Calculated properties

[PET-MAD-S 1.6+D3(BJ) (machine-learned potential)] ordered Bi2Te0.5S2.5, 2D sheet: mixing enthalpy ΔH_mix with respect to Bi2Te3 and Bi2S3 in the same 2D structure = 53.48 meV atom⁻¹